Computed values

formula, system, functional, remark, quadrupole coupling C_Q of ⁶⁷Zn [MHz]
amorphous InGaZnO4 of low density (5.53 g/cm³), "Zn atom (bonded to 4 O; 3.71 Å from the defect) at interstitial H (charge -1; as a hydroxyl; nearest metals Zn at 2.5 Å, Zn at 2.5 Å, Zn at 2.7 Å, Zn at 3.2 Å and Zn at 3.6 Å)", HSE06 on r2SCAN geometries, "such values missed their lab check; a learned potential made the glass; it may ionize in a larger cell; metals trap two of the electrons, and in HSE06 such forms are almost never as stable as charge +1; includes a lasting rearrangement of the glass", 27.7